Calculated properties

Ga5Al3As7Sb (Pm), In substituting for Al (site 1 of 3), 1 in 6
functional: GGA-PBEsol
substitution energy E_sub: 0.58 eV

ScNi5Al4 (P4/mmm, tetragonal), substitutional Cu impurity at the Ni site (14-fold site), on 1 of 20 sublattice sites
functional: rev-vdW-DF2
remark: doubtful: it includes the strain energy of another functional's geometry
substitution energy E_sub: 0.86 eV

TiMo7 (P4/mmm, tetragonal), substitutional vanadium impurity at the Mo site (site 2 of 4), on 1 of 28 sublattice sites
functional: BEEF-vdW
substitution energy E_sub: -0.09 eV

isoferroplatinum (FePt3), substitutional Pb impurity at the Pt site, on 1 of 24 sublattice sites
functional: r2SCAN+rVV10
remark: not the ground state; doubtful: it includes the strain energy of another functional's geometry
substitution energy E_sub: 1.28 eV

Sr2MgIr4Sb3 (P-4m2, tetragonal), substitutional Sn impurity at the Sb site (5-fold site), on 1 of 12 sublattice sites
functional: HSE06
substitution energy E_sub: 0.21 eV

kotulskite (PdTe) (P63/mmc), Hf substituting for Pd, 1 in 16
functional: r²SCAN
substitution energy E_sub: -0.83 eV

Co2HfSi2 (I4/mmm, tetragonal), substitutional In impurity at the Si site, on 1 of 10 sublattice sites
functional: PET-OMat-S (machine-learned potential)
substitution energy E_sub: 3.14 eV

BaCuSbSe3 (P-1), Sn substituting for Sb, 1 in 6
functional: r²SCAN
substitution energy E_sub: -0.30 eV

Pd2Ge (P31m, trigonal), substitutional Sb impurity at the Pd site (11-fold site), on 1 of 18 sublattice sites
functional: r²SCAN
substitution energy E_sub: 2.12 eV

gamma-Nb5Si3, substitutional Ga impurity at the Si site, on 1 of 12 sublattice sites
functional: r2SCAN+SOC
remark: doubtful: it includes the strain energy of another functional's geometry
substitution energy E_sub: 0.72 eV

BaSi2 (P4332), Au substituting for Si, 1 in 16
functional: r²SCAN
remark: doubtful
substitution energy E_sub: -0.93 eV

TiPt4Pd3Si8 (Pm), Ru substituting for Pt (site 3 of 4), 1 in 8
functional: PET-OMat-S (machine-learned potential)
substitution energy E_sub: 0.12 eV

FrCrN2 (Fd-3m), Mn substituting for Cr, 1 in 8
functional: HSE06
remark: doubtful: it includes the strain energy of another functional's geometry
substitution energy E_sub: 1.46 eV

RbFeS2O8 (P-3, trigonal), substitutional N impurity at the O site (4-fold site), on 1 of 24 sublattice sites
functional: LDA
remark: not the ground state; doubtful: it includes the strain energy of another functional's geometry
substitution energy E_sub: 5.14 eV

BaScB2O6 (R-3, rhombohedral), substitutional Ge impurity at the B site, on 1 of 8 sublattice sites
functional: GGA-PBEsol
substitution energy E_sub: 1.83 eV

Hf2PdAu3 (P4mm, tetragonal), substitutional Zr impurity at the Hf site (next to 9 Au and 1 Pd), on 1 of 8 sublattice sites
functional: vdW-DF2
remark: doubtful: it includes the strain energy of another functional's geometry
substitution energy E_sub: -0.13 eV